Simulation summary

one-shot HSE06 on r²SCAN+rVV10 orbitals and geometries run on substrate-free HfO2 film with a thickness of 5 cation layers, cut parallel to the (111) plane of the polar Pca21 crystal, polar direction c, N-for-O substitution on the positive side and F-for-O on the negative side, each at 1 per 45 Å² (remark: not checked against measurements) finished: surface energy γ (mean of both faces, relative to the crystal and free HF and NH3 and H2O at 0 K) = 1.38 J m-2, energy relative to the bulk monoclinic (P21/c) phase and free HF and NH3 and H2O at 0 K = 457.7 meV per cation, E_rel of the parent crystal (reference: bulk monoclinic P21/c) = 71.9 meV per cation, energy change from the bare film (per pair of charges put on the faces, taking up HF and NH3 and giving off H2O, negative if favorable) = 0.109 eV, shift in bulk-based ionization potential from the bare-slab value (averaged over both surfaces) = -0.32 eV
r²SCAN on r²SCAN+rVV10 geometries run on slab model of the tetragonal ZrO2 (001) surface (P42/nmc, free-standing, 6 cation layers), reference cell for hkl: 3.6 × 3.6 × 5.2 Å, adsorbate loading per face: 2 NH3 per 26 Å² (remark: not checked against measurements; it may have no barrier to the lower form; only metastable) finished: surface energy γ (mean of both faces, relative to the crystal and free NH3 at 0 K) = 0.40 J m-2, energy measured from the monoclinic (P21/c) bulk and a reservoir of free NH3 at 0 K = 187.5 meV per cation, mean NH3 uptake energy per molecule, relative to the adsorbate-free film (negative if downhill) = -0.794 eV
PBEsol on r²SCAN+rVV10 geometries run on substrate-free Hf0.5Zr0.5O2 film with a thickness of 6 cation layers, cut parallel to the (001) plane of the polar Pca21 crystal, polar axis c, Hf and Zr in alternate planes, at -1.5% biaxial strain, with 1 × (OH⁻ added on the positive face and H⁺ added on the negative face) per 26 Å² cell (remark: not checked against measurements) finished: surface energy γ (mean of both faces, relative to the equally strained crystal and free H2O at 0 K) = 1.20 J m-2, energy relative to the bulk monoclinic (P21/c) phase without strain and free H2O at 0 K = 395.4 meV per cation, ΔE_bulk of the parent crystal at the same strain vs. the strain-free m-phase (P21/c) = 74.9 meV per cation
r²SCAN+rVV10//rev-vdW-DF2 run on Rh2 Si1 (space group Pnma, No. 62), (001) face, outer planes as cut: Rh/Si/Rh/Rh at depths of 0.0/0.7/0.9/2.0 Å, axes: 5.5 × 3.9 × 7.4 Å (remark: not checked against measurements) finished: surface energy γ = 2.61 J m-2